DFT results

r2SCAN gives ordered Cd0.25Hg0.75Se (Cm) a V/N of 29.4 Å3/atom.
PBEsol gives Mg2SrNSb (P4/mmm) a V/N of 20.2 Å3/atom.
PBEsol predicts that RbAgS (P63/mmc) has a computed minimum direct band gap of 0.293 eV.
r2SCANh predicts that CaSb2SnO6 (R3) has a computed minimum direct band gap of 4.310 eV.
revM06 predicts that GdRhH6 (R-3m) has a computed band gap Eg of 3.52 eV.
HSE06 predicts that the sodium nickel zinc oxide Na2NiZnO4 (P2/m) (+2.4% uniaxial strain along [100]) has a V/N of 10.2 Å3/atom.
r2SCAN+D4 predicts that BiNa2IO6 (Fm-3m) (remark: doubtful: it includes the strain energy of another functional's geometry) has a heat of formation of -1.19 eV/atom.
r2SCAN predicts that Hf3Al5B (R32) (remark: doubtful: the cell and its end members may not have kept one structure) has an excess enthalpy over a mechanical mixture of P6/mmm HfB2 and P6/mmm HfAl2 of 254.7 meV/atom.